Computed values

Within PBEsol+DMFT, orthorhombic B3Nb2 (Imm2) is found to have a long-time d-shell moment in the paramagnet (maximum over sites) of 0.109 Bohr magnetons, a largest instantaneous d-shell magnetic moment of 1.687 Bohr magnetons and a QP mass enhancement of 1.070.

Within HSE06, orthorhombic CuRuZr4 (Cmmm) is found to have a V/N of 19.1 Å^3/atom.

monoclinic Br2PdTe (P21/m) was studied in r2SCAN+D3(BJ), where its electron band mass equals 0.50 m_0.

Within MS-B86bl, tetragonal As2CaSi (I-42d) is found to have a V/N of 24.9 Å^3/atom.